Simulation summary

According to r²SCAN+rVV10, trigonal CaSnF6 (P-31c, no. 163) has a net magnetic moment μ of 0.0 μB per atom.